We ran DFT (r2SCAN) on YAlSiO5 (space group Pbam) and found that its calculated density is 4.65 g/cm3, its formation energy ΔEcp relative to the most competing phases is 33 meV atom⁻¹ and its cohesive energy is 6.73 eV per atom.
When AgHg2GaTe4 (space group I-42m) is calculated with HSE06+D3, the formation energy is -0.25 eV per atom.